Simulation summary

| compound | space group | method | net spin moment [Bohr magnetons per atom] |
|---|---|---|---|
| Ga2Co4Nb3 | P-3m1, no. 164 | r2SCAN | 0.55 |
| C6H12Br2N4NiO2 | P21/c | r2SCAN+rVV10 | 0.00 |
| Al2FeLi3O6 | C2/m, no. 12 | r2SCAN+U | 0.00 |
| C18H20CuN4O6 | P-1 | r2SCAN+rVV10 | 0.02 |
| Pt2MnTa | Pmmm, no. 47 | r2SCAN | 0.00 |
| Ir2RhCo | I-4m2, no. 119 | r2SCAN | 0.00 |
| MnPbCaBr6 | P-31c, no. 163 | r2SCAN+U+rVV10 | 0.00 |
| Pt5Ce | P6/mmm, no. 191 | r2SCAN | 0.00 |
| BiBa4P2 | I-42d, no. 122 | r2SCAN+rVV10 | 0.08 |
| Pt3PdRh4 | C2/m, no. 12 | r2SCAN | 0.00 |
| CrY2K3Se6 | C2/m, no. 12 | r2SCAN+rVV10 | 0.25 |
| EuAt2 | P-3m1, no. 164 | r2SCAN+rVV10 | 0.00 |
| double perovskite NbFeSr2O6 | I4/m, no. 87 | r2SCAN+U | 0.00 |
| Y2Co2SnSiC | Cm | r2SCAN | 0.00 |
| AuPtMn2Sb2 | R3m, no. 160 | r2SCAN | 1.51 |
| FeNb2Ta | I4/mmm, no. 139 | r2SCAN | 0.00 |